First-principles data

At the DFT-r2SCAN level, Cu_i-Zr_Si in low quartz (SiO2) shows an association energy for Zr_Si[0] + Cu_i[2+] ⇌ (Zr_Si-Cu_i)[2+] (energy cost of separating the pair) of 0.50 eV and an association energy for Zr_Si[0] + Cu_i[+] ⇌ (Zr_Si-Cu_i)[+] (energy cost of separating the pair) of 0.36 eV. At the DFT-r2SCAN level, the (001) surface of Ca3Pd2Ag (P4/mmm) (ending in half a plane of Ag over Ca) shows an outward shift δz of outer Ag atoms with respect to mid-slab of -0.05 Å. According to r²SCAN+rVV10 with HSE06 band edges, the F_Te defect in BeCu2SiTe4 (I-42m, No. 121) (at the defect's most favorable μ limit) has a formation energy (charge +1, Fermi level at VBM) of 2.53 eV, a formation energy (charge -1, Fermi level at VBM) of 2.93 eV, a formation energy (charge -2, Fermi level at VBM) of 3.81 eV and a formation energy (charge -3, Fermi level at VBM) of 5.13 eV. According to DFT-r2SCAN, a (0 0 1)-oriented surface of Pt2Mo-type Ni2V (Immm, No. 71) (top layer Ni, then V) has an isotropic part of the surface stress tensor (positive for tension) of 2.2 N/m. At the r²SCAN+U level, Ca4Mn2O7 (Cmce) shows a NN Mn–O separation of 1.83 Å and a NN Ca–O separation of 2.27 Å. At the DFT-r2SCAN level, a self-trapped hole polaron in BeAg2GeS4 (I-4, No. 82) (remark: no self-trapped carrier was found) shows a self-trapping energy E_ST of 0.00 eV. According to r²SCAN+rVV10 with HSE06 band edges, the Sn_Bi defect in guanajuatite (Bi2Se3) (4c site (0.01, 0.25, 0.17), most favorable growth conditions for this defect) (remark: further charges may be stable) has a formation energy (charge +1, Fermi level at VBM) of 0.03 eV, a formation energy (charge 0, Fermi level at VBM) of 0.65 eV and a formation energy (charge -1, Fermi level at VBM) of 1.25 eV. At the DFT-r2SCAN level, a (1 1 1)-oriented surface of GaY3N (Pm-3m, No. 221) (top layer Y3Ga, then N) shows a work function φ of 3.58 eV. At the r²SCAN with HSE06 band edges level, the Li_Mg defect in BaMg3C4O12 (R32, No. 155) (at the defect's most favorable μ limit) (remark: further charges may be stable) shows a formation energy (E_F = E_g/2) of -0.87 eV. At the DFT-r2SCAN level, a (0 0 1)-oriented surface of Y4GaCBi (Cmcm, No. 63) (top layer a half layer of Y, then Y2GaCBi) shows an outward shift δz of outer Y atoms with respect to mid-slab of -0.33 Å. At the DFT-r2SCAN level, the (110) surface of NaIO2F2 (Cmcm) (ending in half a plane of Na over F) shows a surface energy γ of 0.40 J/m^2. At the DFT-HSE06 level, InBr2Cl (C2) shows a calculated E_g (1L) of 4.47 eV. At the DFT-r2SCAN level, TaAlO4 (C2/m, No. 12) shows a calculated bandgap of 4.67 eV. According to DFT-r2SCAN, Al on Zr's site next to Y on Zr's site in HfZrO4 (Pc) (an ordered alloy) (remark: the host may rearrange around Al_Zr–Y_Zr(+1); the host may rearrange around Al_Zr(+1)) has an association energy for Al_Zr[+] + Y_Zr[0] ⇌ (Al_Zr-Y_Zr)[+] (energy cost of separating the pair) of 0.80 eV. According to DFT-r2SCAN, a (0001)-oriented surface of FeMnGe (P-3m1, No. 164) (top layer a half layer of Mn, then Ge) has an isotropic part of the surface stress tensor (positive for tension) of 1.5 N/m. According to r²SCAN with HSE06 band edges, the C_O defect in TiBa2O4 (P2_1/c, No. 14) (at (0.14, 0.68, 0.64), Wyckoff 4e, for the growth condition that minimizes the defect's E_f) (remark: further charges may be stable) has a formation energy (charge -2, Fermi level at VBM) of 11.18 eV. According to DFT-HSE06, a (2 1 0)-oriented surface of cubic MgO2 (top layer O, then Mg, from the bulk band edges) has an electron affinity χ of 0.80 eV. According to DFT-r2SCAN, a (1 0 1)-oriented surface of Cu3AsSe2S2 (C2, No. 5) (top layer Cu3AsSe2S2, then Cu3AsSe2S2) has an outward shift δz of outer S atoms with respect to mid-slab of 0.00 Å and an outward shift δz of outer As atoms with respect to mid-slab of 0.13 Å. At the r²SCAN with HSE06 band edges level, the N_O defect in HfAs2O7 (P2_1/c, No. 14) (at (0.46, 0.07, 0.36), Wyckoff 4e, for the growth condition that minimizes the defect's E_f) (remark: further charges may be stable) shows a formation energy (E_F = E_g/2) of 4.30 eV. According to r²SCAN with HSE06 band edges, the P_N defect in gamma-Ge3N4 (Δμ from equilibrium with the host's decomposition products) (remark: further charges may be stable) has a formation energy (charge -2, Fermi level at VBM) of 11.85 eV. At the DFT-r2SCAN level, the (001) surface of Hf2PdSb3 (P-4m2) (ending in Sb over Hf) shows a surface energy averaged over both terminations of 0.74 J/m^2 and an azimuthally averaged mean surface stress (tensile > 0) of 1.3 N/m. According to r²SCAN+rVV10, a (2 0 -1)-oriented surface of PtMn2S6 (C2/m, No. 12) (top layer 3 S, then Mn2Pt) has an outward shift δz of outer S atoms with respect to mid-slab of 0.01 Å. According to DFT-r2SCAN, O migration by the interstitial mechanism in AlAs (F-43m) (zinc-blende, charge -2) has a 3D migration energy barrier E_m of 2.49 eV. According to r²SCAN with HSE06 band edges, Ta vacancy in Sr2GaTaO6 (I4/m) (in the growth that favours it most) has a formation energy (charge +3, Fermi level at VBM) of 2.06 eV, a formation energy (charge +2, Fermi level at VBM) of 3.18 eV, a formation energy (charge 0, Fermi level at VBM) of 6.47 eV, a formation energy (charge -1, Fermi level at VBM) of 8.17 eV, a formation energy (charge -2, Fermi level at VBM) of 10.21 eV and a formation energy (charge -3, Fermi level at VBM) of 12.53 eV.